When Mn2FeAl3 (P4/mmm) is calculated with r²SCAN, the elastic shear modulus is 80 GPa and the modulus of elasticity in tension is 196 GPa. When V5Ga2C3 (R-3m) is calculated with r²SCAN, the elastic shear modulus is 143 GPa and the modulus of elasticity in tension is 348 GPa. When Ruddlesden-Popper Sr3Fe2O6 is calculated with r²SCAN+U, the elastic shear modulus is 60 GPa and the modulus of elasticity in tension is 155 GPa. We ran r²SCAN on HfCoGa (P-62m) and found that its elastic shear modulus is 80 GPa and its modulus of elasticity in tension is 205 GPa.